Computed values

Q: What does ωB97M-V//ωB97X-D3(BJ) give for ion-pair production in the gas phase (e + InH2Cl → InH2⁺ + Cl⁻ + e) (remark: not checked against measurements)?
A: The 0 K thermochemical threshold energy is 7.29 eV.

Q: What does CCSD(T)//ωB97X-D3(BJ) give for the gas-phase ion-pair formation e⁻ + ScCp → Sc⁺ + Cp⁻ + e⁻ (remark: not checked against measurements)?
A: The 0 K thermochemical threshold energy is 8.35 eV.

Task: estimate the B2GP-PLYP-D3(BJ)//ωB97X-D3(BJ) result for the gas-phase dissociative ionization e⁻ + Si(OMe)3(OEt) → Si(OMe)2(OEt) + OCH3⁺ (rearranged) + 2 e⁻ (remark: not checked against measurements).
Answer: 0 K thermochemical threshold energy 12.49 eV

Task: estimate the CCSD(T)//ωB97X-D3(BJ) result for the gas-phase ion-pair formation e⁻ + GaH3(SMe2) → GaH3⁻ + Me2S⁺ + e⁻ (remark: not checked against measurements).
Answer: 0 K thermochemical threshold energy 9.09 eV

Task: estimate the r²SCAN-D4//ωB97X-D3(BJ) result for the gas-phase dissociative ionization e⁻ + AsMe2(SMe) → AsMe2 + SMe⁺ + 2 e⁻ (remark: not checked against measurements).
Answer: 0 K thermochemical threshold energy 11.59 eV

Task: estimate the PBE0-D3(BJ)//ωB97X-D3(BJ) result for the reaction SbS2(g) + e⁻ → SbS⁺(g) + S(g) + 2e⁻ (remark: not checked against measurements).
Answer: 0 K thermochemical threshold energy 10.37 eV

Q: What does CCSD(T)//ωB97X-D3(BJ) give for the gas-phase dissociative ionization e⁻ + SiH3(OtBu) → SiH2(OtBu)⁺ + H + 2 e⁻ (remark: not checked against measurements)?
A: The 0 K thermochemical threshold energy is 10.57 eV.

Task: estimate the ωB97M-V//ωB97X-D3(BJ) result for the gas-phase ion-pair formation e⁻ + MoOCl(OiPr) → MoCl(OiPr)⁺ + O⁻ + e⁻ (remark: not checked against measurements).
Answer: 0 K thermochemical threshold energy 12.41 eV

Task: estimate the PBE0-D3(BJ)//ωB97X-D3(BJ) result for the reaction CFClBr2(g) + e⁻ → CFClBr⁺(g) + Br(g) + 2e⁻.
Answer: 0 K thermochemical threshold energy 10.55 eV

Q: What does B2GP-PLYP-D3(BJ)//ωB97X-D3(BJ) give for the electron-attachment-induced fragmentation of vapor-phase NH2Br into NH2⁻ and neutral Br (remark: not checked against measurements)?
A: The 0 K thermochemical threshold energy is 1.39 eV.

Task: estimate the B2GP-PLYP-D3(BJ)//ωB97X-D3(BJ) result for the gas-phase dissociative electron attachment e⁻ + Ru(CO)2(PF3) → Ru(CO)2⁻ + PF3 (remark: not checked against measurements).
Answer: 0 K thermochemical threshold energy 0.32 eV

Task: estimate the B2GP-PLYP-D3(BJ)//ωB97X-D3(BJ) result for the gas-phase dissociative ionization e⁻ + Si(NHtBu)2 → Si(NHtBu) + NHtBu⁺ (rearranged) + 2 e⁻ (remark: not checked against measurements).
Answer: 0 K thermochemical threshold energy 8.87 eV

Q: What does CCSD(T)//ωB97X-D3(BJ) give for ion-pair production in the gas phase (e + SnH2(CO) → SnH(CO)⁺ + H⁻ + e) (remark: not checked against measurements)?
A: The 0 K thermochemical threshold energy is 8.89 eV.

Q: What does CCSD(T)//ωB97X-D3(BJ) give for the gas-phase dissociative ionization e⁻ + AlCl(NHMe) → Al(NHMe) + Cl⁺ + 2 e⁻ (remark: not checked against measurements)?
A: The 0 K thermochemical threshold energy is 16.21 eV.

Task: estimate the r²SCAN-D4//ωB97X-D3(BJ) result for the gas-phase dissociative electron attachment e⁻ + CrO2Me2 → CrO2Me⁻ + CH3 (remark: not checked against measurements; the double hybrid and the other functionals disagree).
Answer: 0 K thermochemical threshold energy -0.04 eV

Q: What does B2GP-PLYP-D3(BJ)//ωB97X-D3(BJ) give for the gas-phase dissociative electron attachment e⁻ + MoCp2(OH) → MoCp(OH) + Cp⁻ (remark: not checked against measurements)?
A: The 0 K thermochemical threshold energy is 1.57 eV.